Computed values

Li2CaNpCl8 (P-1, No. 2); HSE; computed energy gap: 3.51 eV
EuVO2(SeO3)2 (P-1, No. 2); r²SCAN; mean net atomic charge of Eu from Bader analysis: 2.21 e; mean net atomic charge of V from Bader analysis: 2.30 e; mean net atomic charge of Se from Bader analysis: 2.13 e; mean net atomic charge of O from Bader analysis: -1.10 e
FePd2Zn (P4/mmm, No. 123); r²SCAN; mean net atomic charge of Fe from Bader analysis: 0.64 e; mean net atomic charge of Pd from Bader analysis: -0.54 e; mean net atomic charge of Zn from Bader analysis: 0.43 e
Ba2SrSn2O7 (I4/mmm, No. 139); r²SCAN; me* in the ab plane: 0.32 mₑ; electron effective mass along c: 0.58 mₑ
Na3WF7 (Cm, No. 8); r2SCAN+U; Bader volume averaged over Na sites: 8.4 Å^3; Bader volume averaged over W sites: 11.4 Å^3; Bader volume averaged over F sites: 15.2 Å^3
Th3Pd4 (R-3); r²SCAN; mean net atomic charge of Th from Bader analysis: 1.67 e; mean net atomic charge of Pd from Bader analysis: -1.25 e
RbNiVO4 (R-3); r2SCAN+U; net spin moment: 0.00 μB/atom
bikitaite (Li2Al2Si4O11(OH)2·H2O) (P1, No. 1); r²SCAN; r2SCAN gap without SOC: 4.93 eV
C12H15N5O8 (P-1, No. 2); HSE; computed Eg^dir: 3.98 eV; computed fundamental gap including spin–orbit effects: 3.91 eV
CaMgAuAl (Cmc21, No. 36); r²SCAN; interband contribution to ε2 at 3 eV: 11; interband contribution to ε2 at 5 eV: 3.8
PrAu2In4 (Pnma, No. 62); r²SCAN; product of resistivity and electron mean free path along the least favourable axis: 49.9 ×10⁻¹⁶ Ω m²
Ba4ZrV3O12 (C2); r2SCAN+U; second-order elastic constant C46: -3.2 GPa
Ag2Zn (P-3m1); r²SCAN; density of electronic states at εF: 0.28 per eV per atom
FrNiVF6 (Imma); r2SCAN+U; energy above the hull (EAH): 0.0 meV per atom; ρ_calc: 5.24 g/cm³; formation enthalpy with spin-orbit coupling: -2.926 eV per atom
Rb2NaInP2 (Ibam, No. 72); r2SCAN+rVV10; formation energy per atom: -0.58 eV per atom
Mn6Fe6GeSi3 (R-3m); r²SCAN; 3d orbital population per Mn atom (occupied states): 5.8; occupied Mn 3d band centre relative to EF: -2.80 eV; 3d orbital population per Fe atom (occupied states): 7.1; occupied Fe 3d band centre relative to EF: -1.89 eV; 4s orbital population per Ge atom (occupied states): 1.4; occupied Ge 4s band centre relative to EF: -10.17 eV